Simulation summary

CCSD(T)-corrected RPA+rSE//r2SCAN+rVV10 predicts that HfCl4/a-SiO2 (2.1 OSiMe3 nm⁻², 2.1 OH nm⁻²) (molecular adsorbate, areal density 0.69 nm⁻²) (remark: not checked against measurements; distant slab atoms move, so it may depend on the cell's size; one small patch, and a learned potential made the glass; the surface is metastable, as it has a lower form) has an adsorption energy, negative when adsorption is favourable of -1.41 eV.